Calculated properties

Calculations on BaCrNiAs2 [I-4m2] (at 4 GPa) with DFT (PBEsol) yield a volume of 19 Å³ per atom.